Zn on Sn's site in rutile SnO2 [P42/mnm] (charge -2, no free-carrier scattering, 1e20 defects/cm³) was studied in PBEsol (partly with r2SCAN force constants) + T-matrix and Boltzmann transport (remark: the same calculation in r2SCAN missed its lab check on dopants that give free carriers; the defect's scattering is probably a little low; the change in the bonds probably reaches beyond the atoms calculated), where its mean phonon-defect scattering rate from the force-constant change alone (1.5 THz) equals 0.93 ns⁻¹, its mean phonon-defect scattering rate from the force-constant change alone (2 THz) equals 4.8 ns⁻¹, its mean phonon-defect scattering rate from the force-constant change alone (3 THz) equals 61 ns⁻¹, its mean phonon-defect scattering rate from the force-constant change alone (4 THz) equals 68 ns⁻¹, its mean phonon-defect scattering rate from the force-constant change alone (6 THz) equals 98 ns⁻¹ and its mean phonon-defect scattering rate from the force-constant change alone (8 THz) equals 76 ns⁻¹. Within r2SCAN+rVV10, a free-standing (101) film of 5 cation layers cut from tetragonal (P42/nmc) ZrO2 (indexed on a 3.6 × 3.6 × 5.2 Å cell, with 2 H2O taken up on each face per 45 Å² cell) (remark: not checked against measurements) is found to have a mean bond length of O bound to 3 cations (at the surface) of 2.15 Å, a mean Bader charge of O bound to 3 cations (at the surface) of -1.32 e, a mean bond length of O bound to 4 cations (at the surface) of 2.26 Å, a mean Bader charge of O bound to 4 cations (at the surface) of -1.35 e, a mean bond length of OH bound to 1 cation (at the surface) of 2.01 Å and a mean Bader charge of OH bound to 1 cation (at the surface) of -0.65 e. Within binary-encounter-Bethe (BEB) theory on Hartree-Fock orbitals with an ωB97M-V threshold, gaseous WOF2 (name: difluorooxotungsten) (remark: not checked against measurements; Hartree-Fock's electronic state may differ from DFT's) is found to have a total electron-impact ionization cross section at 70 eV of 6.84 Å², a total electron-impact ionization cross section at 100 eV of 7.14 Å², a total electron-impact ionization cross section at 200 eV of 6.34 Å², a total electron-impact ionization cross section at 500 eV of 4.09 Å² and a total electron-impact ionization cross section at 1000 eV of 2.59 Å². Within GGA-PBEsol, calcium-doped HfO2 in the polar Pca2_1 phase, Ca on 3.12% of cation sites with compensating V_O on 1.56% of O sites (in-plane lattice fixed to the polar phase's (001) plane at +2% biaxial strain, most stable orientation of this phase, one Hf31CaO63 special quasirandom structure) (remark: not checked against measurements) is found to have a shortest edge of the pseudocubic cell of 4.965 Å, a middle edge of the pseudocubic cell of 5.122 Å and a longest edge of the pseudocubic cell of 5.337 Å. Within rev-vdW-DF2 with HSE06 band edges, Ge incorporated on the Se sublattice in gamma-InSe [#160] (Wyckoff 3a site with 3 In neighbours, mean distance 2.65 Å, chemical potentials set to the elemental phases) (remark: not checked against measurements) is found to have a formation energy with Fermi level in mid gap of 2.59 eV and a most stable charge with Fermi level in mid gap of -1 e. InMe3 adsorbed on hydroxylated α-Al2O3(0001), with 15.3 bridging OH per nm² (coverage 0.73 per nm², intact) was studied in RPA@PBEsol//r2SCAN+rVV10 (remark: not checked against measurements), where its adsorption energy (negative if bound) equals -0.95 eV. An O atom (bonded to 1 In, 1 Ga and 1 Zn; 3.79 Å from the defect) at an O vacancy (charge 0; the missing O was bonded to 1 In and 3 Zn; nearest metals In at 1.7 Å, Zn at 2.0 Å, Zn at 2.3 Å, Zn at 2.5 Å and Zn at 3.4 Å) in amorphous indium gallium zinc oxide with an atomic ratio of In:Ga:Zn = 3:1:2 was studied in r²SCAN (remark: such values missed their lab check; a learned potential made the glass; it may ionize in a larger cell), where its quadrupole coupling C_Q of ¹⁷O equals 4.88 MHz and its field-gradient asymmetry η equals 0.31. Within r²SCAN, a H interstitial in bixbyite Sc2O3 (charge +1, C1 symmetry, local vibrational mode: the highest of 3, mainly a stretch of O-H) (remark: rough, as the stretch pulls hard on its neighbours) is found to have an isotope shift of the harmonic wavenumber (D in place of the defect's H) of -834.6 cm-1, a harmonic H/D wavenumber ratio (D in place of the defect's H) of 1.371 and an isotope shift of the harmonic wavenumber (¹⁸O in place of ¹⁶O at an O 1.00 Å from the defect's H) of -10.5 cm-1.